Simulation summary

OFR2 predicts that Pb3Sn2SeTe4 in R-3m (+0.8% biaxial strain in the (11-20) plane) has a theoretical smallest direct gap of 0.516 eV.